Simulation summary

At the PET-OMat-S (machine-learned potential) level, Fe2ZnSn4 (space group R-3m) (remark: not the ground state) shows a GH of 24.52 GPa, a polycrystalline Young's modulus (Hill) of 61.98 GPa, an elastic stiffness coefficient c11 of 69.91 GPa, an elastic stiffness coefficient c12 of 31.45 GPa, an elastic stiffness coefficient c13 of 21.59 GPa and an elastic stiffness coefficient c33 of 108.4 GPa. At the MACE-MPA-0 (machine-learned potential) level, Al5Os6Mn (space group Cmmm) shows a GH of 141.8 GPa, a polycrystalline Young's modulus (Hill) of 362.8 GPa, a νH of 0.280, a polycrystalline P-wave velocity of 5.841 km s⁻¹, an isotropic aggregate VS of 3.231 km s⁻¹ and a Debye temperature from elastic wave velocities of 449.4 K.